Computed values

C1 Li2 N2 (I4/mmm), interstitial Li / DD-RSH-CAM (remark: further charges may be stable) / donor level (+/0) above E_v: 5.64 eV / donor ionization energy (+/0): 1.26 eV
cubic InP (F-43m), Si-H pair (Si_In–H_i) / HSE / transition level (2+/0) above E_v: 0.77 eV / transition level (2+/0) below E_c: 0.58 eV
β-Si3N4 (P63/m), C-Si pair (C_N–Si_N) / HSE / transition level (0/2-) above E_v: 4.56 eV / transition level (0/2-) below E_c: 1.22 eV
C15H12Br2N2O3 (Cc), F on O's site, site 4a at 0.22 0.09 0.71 / HSE / donor level (+/0) above E_v: 1.70 eV / donor ionization energy (+/0): 1.49 eV
Cd2 Hg1 S1 Se2 (Cmc21), Li dopant on a Cd site / HSE / acceptor ionization energy (0/-): 0.04 eV / acceptor level (0/-) below E_c: 1.16 eV
Ag2 Ca1 O4 (I41/a), Ni dopant on a Ca site / HSE / donor level (+/0) above E_v: 0.47 eV / donor ionization energy (+/0): 2.01 eV
wurtzite GaN, C-O pair (C_N–O_N) / r²SCAN / donor level (+/0) above E_v: 0.01 eV
As1 Si1 Te3 (R-3), I dopant on a Te site / r²SCAN+rVV10 with HSE06 band edges (remark: further charges may be stable) / transition level (+/-) above E_v: 1.00 eV / transition level (+/-) below E_c: 0.03 eV